Calculated properties

Compound, Symmetry, Functional, Result
HfTiCSe, "P63mc, #186", r²SCAN, ε_1 at 633 nm -0.14; imaginary part of the relative permittivity at 633 nm 9.9
Ba5In2P6, "Pbam, #55", HSE, calculated band gap 0.7 eV
Bi6FeNb3O18, P1, r2SCAN+U, elastic modulus c44 50.7 GPa; elastic modulus c55 61.0 GPa; elastic modulus c66 45.1 GPa; elastic modulus c14 -2.5 GPa; elastic modulus c15 -3.3 GPa; elastic modulus c16 3.6 GPa
CaNi(CO3)2, "R-3, #148", r2SCAN+U, nearest-neighbour bond length d(C–O) 1.29 angstrom; nearest-neighbour bond length d(Ni–O) 2.07 angstrom; nearest-neighbour bond length d(Ca–O) 2.36 angstrom